Calculated properties

crystal & symmetry & method & remark & result \\
\hline
Ba$_2$ZnIn$_2$ & C2/m, no. 12 & r²SCAN & - & stiffness coefficient c$_{44}$ 19.0 GPa; stiffness coefficient c$_{55}$ 11.1 GPa; stiffness coefficient c$_{66}$ 14.3 GPa; stiffness coefficient c$_{15}$ 0.6 GPa; stiffness coefficient c$_{25}$ -1.3 GPa; stiffness coefficient c$_{35}$ 5.6 GPa \\
CsTmP$_4$O$_{12}$·6H$_2$O & C2/c, no. 15 & r²SCAN & - & stiffness coefficient c$_{11}$ 47.0 GPa; stiffness coefficient c$_{12}$ 21.3 GPa; stiffness coefficient c$_{13}$ 19.7 GPa; stiffness coefficient c$_{22}$ 35.4 GPa; stiffness coefficient c$_{23}$ 22.2 GPa; stiffness coefficient c$_{33}$ 87.3 GPa \\
NbPd$_5$Zn$_4$ & P4/mmm, no. 123 & r²SCAN & - & mean Bader charge on niobium atoms 0.99 e; mean Bader charge on palladium atoms -0.56 e; mean Bader charge on zinc atoms 0.45 e \\
Ag$_3$ScCl$_6$ & R$\bar{3}$, no. 148 & r²SCAN & - & volume 23.6 Å³/atom \\
Mg$_2$HfIn$_3$ & Cmmm, no. 65 & r²SCAN & - & Hf–In nearest-neighbor distance 3.09 Å; Mg–In nearest-neighbor distance 3.09 Å \\
CsPuMo$_2$O$_8$ & P$\bar{3}$m1, no. 164 & HSE06 & - & calculated E$_g$^dir 2.55 eV \\
CeY$_4$N$_5$ & I4/m, no. 87 & HSE06 & - & calculated band-gap energy 0.00 eV \\
Hf5FeZn4 & P4/mmm & r²SCAN & - & mean Bader charge on hafnium atoms 1.13 e; mean Bader charge on iron atoms -1.34 e; mean Bader charge on zinc atoms -1.08 e \\
BaNi6B4 & P-3m1 & r²SCAN & - & volume 12.3 Å³/atom \\
HfTi$_2$Sn & P4/mmm, no. 123 & r²SCAN & - & λ at the reflectance dip 480 nm; reflectivity at the dip wavelength 44 % \\
Ir$_3$Te$_8$ & R$\bar{3}$, no. 148 & r2SCAN+rVV10 & metallic, and in good metals electrons carry most of the heat & B/G ratio 1.36; compressional wave velocity 4.01 km/s; speed of sound (transverse waves) 2.44 km/s; v$_m$ 2.70 km/s; Debye temperature (Θ$_D$) 277 K; lower limit of lattice thermal conductivity 0.59 W m⁻¹ K⁻¹ \\
CdGa$_2$Br$_6$ & C2/c, no. 15 & r2SCAN+rVV10 & - & electron DOS mass m$_{de}$ 1.5 m_0; 300 K effective density of conduction-band states N$_C$ 4.5e+19 per cm³; CB1–CB2 separation 0.35 eV; m$_h$ 2.2 m_0; hole density-of-states effective mass 4.0 m_0; N$_V$ (300 K) 2e+20 per cm³ \\
BaPt2Au & R-3m & r²SCAN & - & volume-normalized absorption cross section of a small nanosphere in water (400–700 nm) 23 μm²/μm³; volume-normalized absorption cross section of a small nanosphere in water (700–1350 nm) 3.2 μm²/μm³ \\
Mo2Fe21B6 & Fm-3m & r2SCAN + SOC & - & m$_{orb}$(Mo) for M ∥ a -0.012 Bohr magnetons \\
Ru$_2$PtGa$_3$ & Cmmm, no. 65 & r²SCAN & - & mean Bader basin volume V$_{Bader}$ of Ru 16.3 Å^3; mean Bader basin volume V$_{Bader}$ of Pt 18.3 Å^3; mean Bader basin volume V$_{Bader}$ of Ga 10.6 Å^3 \\
La$_3$CoCu & P$\bar{1}$, no. 2 & r²SCAN & - & La–Co nearest-neighbor distance 2.41 Å; smallest copper–copper separation d$_{min}$ 2.57 Å \\